First-principles data

Task: estimate the r²SCAN+rVV10 result for one H2O molecule in TiSi₂O₆ glass (at one cell's lowest site, centred 2.32 Å from the nearest atom of the undisturbed glass, closest contact H to O 1.58 Å, at rest) (remark: a learned potential made the glass).
Answer: 7th largest harmonic wavenumber of the guest species with the host immobilized 440 1/cm, 8th largest harmonic wavenumber of the guest species with the host immobilized 310 1/cm and 9th largest harmonic wavenumber of the guest species with the host immobilized 200 1/cm

Task: estimate the r²SCAN+rVV10 result for one HF molecule in GeO₂ glass (at one cell's bottleneck, in a ring of 9 Ge and 9 O atoms, centred 2.43 Å from the nearest atom of the undisturbed glass, closest contact H to O 1.75 Å, at the transition state) (remark: a learned potential made the glass).
Answer: largest harmonic wavenumber of the guest species with the host immobilized 3660 1/cm, 2nd highest harmonic frequency of the guest (host atoms fixed) 630 1/cm, harmonic vibrational frequency of the guest's 3rd highest mode with the glass atoms frozen 560 1/cm, 4th largest harmonic wavenumber of the guest species with the host immobilized 200 1/cm and 5th largest harmonic wavenumber of the guest species with the host immobilized 190 1/cm

Q: What does r²SCAN+rVV10 give for one Kr atom in amorphous MgAl2O4 (at one cell's lowest site, centred 1.63 Å from the nearest atom of the undisturbed glass, closest contact Kr to O 2.63 Å, at rest) (remark: a learned potential made the glass; bonds of the glass change)?
A: The largest harmonic wavenumber of the guest species with the host immobilized is 180 1/cm, the 2nd highest harmonic frequency of the guest (host atoms fixed) is 150 1/cm and the harmonic vibrational frequency of the guest's 3rd highest mode with the glass atoms frozen is 140 1/cm.

Q: What does r²SCAN+rVV10 give for one Ne atom in amorphous Al2SiO5 (at one cell's lowest site, centred 2.95 Å from the nearest atom of the undisturbed glass, closest contact Ne to O 2.98 Å, at rest) (remark: a learned potential made the glass; bonds of the glass change)?
A: The largest harmonic wavenumber of the guest species with the host immobilized is 70 1/cm, the 2nd highest harmonic frequency of the guest (host atoms fixed) is 50 1/cm and the harmonic vibrational frequency of the guest's 3rd highest mode with the glass atoms frozen is 40 1/cm.

Task: estimate the r²SCAN+rVV10 result for one triplet O2 molecule in amorphous Nb2O5 (at one cell's bottleneck, in a ring of 5 Nb and 5 O atoms, centred 2.16 Å from the nearest atom of the undisturbed glass, closest contact O to O 2.47 Å, at the transition state) (remark: a learned potential made the glass; the search can miss sites where the gas takes an electron or reacts).
Answer: largest harmonic wavenumber of the guest species with the host immobilized 1590 1/cm, 2nd highest harmonic frequency of the guest (host atoms fixed) 290 1/cm, harmonic vibrational frequency of the guest's 3rd highest mode with the glass atoms frozen 280 1/cm, 4th largest harmonic wavenumber of the guest species with the host immobilized 260 1/cm and 5th largest harmonic wavenumber of the guest species with the host immobilized 250 1/cm

Q: What does r²SCAN+rVV10 give for one H2 molecule in ZrSiO₄ glass (at one cell's lowest site, centred 2.79 Å from the nearest atom of the undisturbed glass, closest contact H to O 2.47 Å, at rest) (remark: a learned potential made the glass)?
A: The largest harmonic wavenumber of the guest species with the host immobilized is 4350 1/cm, the 2nd highest harmonic frequency of the guest (host atoms fixed) is 360 1/cm, the harmonic vibrational frequency of the guest's 3rd highest mode with the glass atoms frozen is 290 1/cm, the 4th largest harmonic wavenumber of the guest species with the host immobilized is 240 1/cm, the 5th largest harmonic wavenumber of the guest species with the host immobilized is 180 1/cm and the 6th largest harmonic wavenumber of the guest species with the host immobilized is 150 1/cm.